Calculated properties

With r²SCAN, we obtain for C2SiZr4 (space group Cmcm) a volume per atom of 16.2 Å^3/atom. With optB86b-vdW, we obtain for BiHHf (space group P-6m2) a volume per atom of 16.8 Å^3/atom.